Simulation summary

1. Pt13Cu3 (space group Amm2): r2SCAN average net Bader charge per Pt atom -0.11 e, average net Bader charge per Cu atom 0.46 e
2. Ag4P2S7 (space group C2/c, monoclinic): r2SCAN average net Bader charge per Ag atom 0.48 e, average net Bader charge per P atom 1.47 e, average net Bader charge per S atom -0.70 e
3. TaPd8Al2 (space group Immm, orthorhombic): r2SCAN average net Bader charge per Ta atom 1.62 e, average net Bader charge per Pd atom -0.68 e, average net Bader charge per Al atom 1.89 e
4. Mg3ZrRh4 (space group P4/mmm, tetragonal): r2SCAN average net Bader charge per Mg atom 1.58 e, average net Bader charge per Zr atom 1.63 e, average net Bader charge per Rh atom -1.59 e
5. Pd3CuAu12 (space group P4/mmm, tetragonal): r2SCAN average net Bader charge per Pd atom 0.08 e, average net Bader charge per Cu atom 0.44 e, average net Bader charge per Au atom -0.06 e
6. Hf2Rh9Sn (space group P4/mmm): r2SCAN average net Bader charge per Hf atom 1.80 e, average net Bader charge per Rh atom -0.50 e, average net Bader charge per Sn atom 0.89 e
7. CsAcS2 (space group R-3m, rhombohedral): r2SCAN+rVV10 average net Bader charge per Cs atom 0.79 e, average net Bader charge per Ac atom 2.07 e, average net Bader charge per S atom -1.43 e
8. Y4ScAl2 (space group R-3m, rhombohedral): r2SCAN average net Bader charge per Y atom 1.07 e, average net Bader charge per Sc atom 1.00 e, average net Bader charge per Al atom -2.64 e
9. BaCa5Au6 (space group P2/m, monoclinic): r2SCAN average net Bader charge per Ba atom 1.16 e, average net Bader charge per Ca atom 1.39 e, average net Bader charge per Au atom -1.36 e
10. Ir3Ge7 (space group Im-3m, cubic): r2SCAN average net Bader charge per Ir atom -1.01 e, average net Bader charge per Ge atom 0.43 e
11. Ca4NF5 (space group Immm, orthorhombic): r2SCAN average net Bader charge per Ca atom 1.57 e, average net Bader charge per N atom -2.00 e, average net Bader charge per F atom -0.86 e
12. Co6Ni5Ir (space group Cmmm, orthorhombic): r2SCAN average net Bader charge per Co atom 0.21 e, average net Bader charge per Ni atom -0.11 e, average net Bader charge per Ir atom -0.72 e